Calculated properties

NiZn4 (space group I4/m, #87) / r²SCAN / stiffness coefficient c11: 176 GPa / stiffness coefficient c12: 83.8 GPa / stiffness coefficient c13: 112 GPa / stiffness coefficient c33: 152 GPa / stiffness coefficient c44: 79.5 GPa / stiffness coefficient c66: 63.8 GPa
CuInRhZn (space group F-43m, #216) / r²SCAN / stiffness coefficient c11: 152 GPa / stiffness coefficient c12: 145 GPa / stiffness coefficient c44: 63.6 GPa
Rb2Pt(H2O2)(CN)4 (space group C2/c, #15) / r²SCAN / stiffness coefficient c11: 33.1 GPa / stiffness coefficient c12: 19.5 GPa / stiffness coefficient c13: 8.5 GPa / stiffness coefficient c22: 44.1 GPa / stiffness coefficient c23: 13.7 GPa / stiffness coefficient c33: 13.4 GPa
BaCu2P2Se6 (space group P-1, #2) / r2SCAN+rVV10 / stiffness coefficient c11: 42.2 GPa / stiffness coefficient c12: 13.5 GPa / stiffness coefficient c13: 14.7 GPa / stiffness coefficient c22: 93.7 GPa / stiffness coefficient c23: 25.0 GPa / stiffness coefficient c33: 44.0 GPa
CaCo3Si7 (space group R-3c, #167) / r²SCAN / stiffness coefficient c11: 267 GPa / stiffness coefficient c12: 99.9 GPa / stiffness coefficient c13: 73.1 GPa / stiffness coefficient c33: 357 GPa / stiffness coefficient c44: 107 GPa / stiffness coefficient c14: -6.0 GPa
Ca2PdAu3Ga4 (space group P-4m2) / r²SCAN / stiffness coefficient c11: 108 GPa / stiffness coefficient c12: 63.4 GPa / stiffness coefficient c13: 81.6 GPa / stiffness coefficient c33: 133 GPa / stiffness coefficient c44: 31.0 GPa / stiffness coefficient c66: 21.6 GPa
Cu3FeNi4 (space group I4/mmm, #139) / r²SCAN / stiffness coefficient c11: 256 GPa / stiffness coefficient c12: 145 GPa / stiffness coefficient c13: 175 GPa / stiffness coefficient c33: 234 GPa / stiffness coefficient c44: 126 GPa / stiffness coefficient c66: 107 GPa
C8H24Cu5N34 (space group P-1, #2) / r2SCAN+rVV10 / stiffness coefficient c44: 3.9 GPa / stiffness coefficient c55: 9.1 GPa / stiffness coefficient c66: 7.2 GPa / stiffness coefficient c14: 0.5 GPa / stiffness coefficient c15: 2.7 GPa / stiffness coefficient c16: -1.7 GPa